Compound  Space group  Method  Remark  E_f [eV atom⁻¹]
Sr2HfPbO6  P21/c  SevenNet-0+D3(BJ) (machine-learned potential)  -  -2.69
antimony(V) selenide  C2/m, No. 12  rev-vdW-DF2  -  -0.08
Ba₄LiB₃N₆  Im-3m, No. 229  HSE  -  -1.07
Al₄InP₄As  R3m, No. 160  PBEsol+D3(BJ)  doubtful: it includes the strain energy of another functional's geometry  -0.39
Bi₃AgTe₄  I4/mmm, No. 139  BLYP  doubtful: it includes the strain energy of another functional's geometry  0.00
NiBaSi  P4/nmm, No. 129  GGA-PBEsol  -  -0.53
Mg2MnI4Br2  C2/m  LDA  doubtful: it includes the strain energy of another functional's geometry  -1.23
Ta4VS8  Cm  AM05  doubtful: it includes the strain energy of another functional's geometry  -1.02
ZnLaPO  P4/nmm, No. 129  GGA-PBEsol  -  -1.92
CrCu₂S₄  P-42m, No. 111  r²SCAN+rVV10  -  -0.49
Fe₇MnB₈  Cm, No. 8  r²SCAN  doubtful: it includes the strain energy of another functional's geometry  -0.25
BaSrTi2Sn4O12  I4mm  AM05  doubtful: it includes the strain energy of another functional's geometry  -2.22